Computed values

Calculations on ZrTaC2 [No. 166] with r²SCAN, intrinsic part, bands filled at 300 K yield a r²SCAN intrinsic SHC for a spin current polarized along its flow direction of 62 ħ/e S/cm and an intrinsic spin Hall conductivity calculated with r²SCAN of -205 ħ/e S/cm.
With r²SCAN, we obtain for the (20-3) face of Y3Ti2N4 [No. 12] an electron work function of 4.17 eV.
Calculations on Sm2Ti2O7 [No. 227] with Boltzmann equation in r²SCAN yield a mean fractional phonon linewidth ⟨Γ/ω⟩ at T = 300 K from r²SCAN of 25.1 %.
With AMSET without the carriers' screening of phonons (r²SCAN's bands fitted to HSE06's, with spin-orbit coupling), we obtain for ordered Mg0.25Cd0.75Se [No. 215] a μ_p at 900 K from AMSET of 5 cm²/Vs, an AMSET-calculated p-type power factor maximized over carrier concentration at 900 K of 11.5 μW/(cm K²), a S (AMSET, p = 10¹⁹ cm⁻³, T = 900 K) of 502 μV/K, a maximum p-type thermoelectric figure of merit at 900 K (assumed κ_L) of 0.63, an AMSET hole mobility along the second-best axis at 900 K of 5 cm²/Vs and a polar optical phonon scattering rate of holes in the pure crystal at 900 K of 335.1 per ps.
Calculations on BaCu2SnS4 [P3121] with DD-RSH-CAM with spin-orbit coupling yield a calculated energy by which the lowest direct gap exceeds the band gap with the DD-RSH-CAM functional of 0.01 eV.
Calculations on Ca2Sb2O7 [Imma] with an optimally tuned hybrid (PBE-based, with a spin-orbit correction) yield a calculated band gap indirectness (E_dir − E_g) from the optimally tuned hybrid of 0.31 eV.
With r²SCAN, we obtain for the (311) surface of Na7Tl [Fm-3m] a specific surface energy of 0.28 J/m2.
Calculations on Sr4In3Ge [No. 25] with r²SCAN yield a shear modulus G of 21 GPa and a Young's modulus of 52 GPa.
Calculations on TiSe5 [No. 63] with r²SCAN+D4 yield a compression modulus of 30 GPa.
With DD-RSH-CAM with spin-orbit coupling, we obtain for MgZn2S3 [No. 36] a calculated band gap of 4.64 eV.
With r²SCAN+rVV10, we obtain for NaIn5S8 [No. 216] a shear modulus G of 17 GPa and a Young's modulus of 47 GPa.
With r²SCAN, we obtain for Bi2MgO5 [No. 61] a CB to CB+1 separation ΔE at the CBM k-point of 0.46 eV, a smallest energy separation to the next band among states near the valence band maximum of 0.00 eV, a smallest principal effective mass of holes of 5.60 m0, a hole effective mass in the heaviest direction of 10.67 m0, a depth of the highest opposite-spin valence state below the valence band maximum of 0.00 eV and a splitting between the top two valence bands at the VBM of 0.08 eV.